Calculated properties

When Lu substituting for Y (next to 12 Si) in Y2RhSi3 (P63/mmc) (1 in 8) is calculated with r2SCAN+SOC, the substitutional energy is 0.3 eV. We ran PBEsol+DMFT on orthorhombic Fe1 Zn1 Zr2 (Cmmm) and found that its largest paramagnetic-state d-shell local moment at long times is 0.688 Bohr magnetons, its max. instantaneous d moment is 1.834 Bohr magnetons and its quasiparticle mass renormalisation is 1.728. We ran BEEF-vdW on a (010)-oriented surface of monoclinic Hg2 S4 Se1 Zn3 (Cm) (3.9 Å thick film) (remark: doubtful: it includes the strain energy of another functional's geometry) and found that its surface energy σ is 0.3 J/m^2. We ran r2SCAN+rVV10 on monoclinic K3 Sb2 (C2/c) and found that its formation enthalpy is -0.5 eV atom⁻¹.